Computed values

## ThBi2 (No. 129)
r2SCAN+rVV10 results
mean Bader basin volume (Th): 25.2 Å³
mean Bader basin volume (Bi): 35.0 Å³

## La8RuAg2 (C2/m)
DFT-r2SCAN results
plasma frequency: 2.39 eV
rms Fermi velocity: 2.57 ×10⁵ m/s
resistivity times mean free path: 24.1 ×10⁻¹⁶ Ω m²
lowest plasma frequency: 1.96 eV
highest plasma frequency: 2.59 eV
resistivity times mean free path along best axis: 20.5 ×10⁻¹⁶ Ω m²

## Ni13Pd2 (No. 2)
DFT-r2SCAN results
calculated band gap: 0.0 eV

## TaCr3Pt12 (No. 123)
DFT-r2SCAN results
bulk modulus: 246 GPa

## La3YMg4 (P4/mmm)
DFT-r2SCAN results
wavelength (dip in reflectance): 510 nm
reflectance (dip in reflectance): 52 %

## FrPtSb (No. 14)
r2SCAN+rVV10 results
energy of formation: -0.5 eV per atom

## Sc2Ru5SnB2 (No. 127)
DFT-r2SCAN results
absorption of a small sphere in water (400 to 700 nm): 11 μm²/μm³
absorption of a small sphere in water (700 to 1350 nm): 7.8 μm²/μm³

## TlInBr4 (No. 13)
r2SCAN+rVV10 results
energy of formation: -1.0 eV per atom

## RbPaTe3 (No. 194)
DFT-r2SCAN results
r2SCAN gap without the coupling: 0.12 eV

## La2Pt3ZnP4 (P-4m2)
DFT-r2SCAN results
volume: 18 Å³ per atom

## C8H13Br2NO4 (P21)
r2SCAN+rVV10 results
electron mass (along a): 4.4 m_e
electron mass (along b): 14 m_e

## PdSiF6 (No. 148)
DFT-r2SCAN results
hole mass (in the ab plane): 21 m_e
hole mass (along c): 15 m_e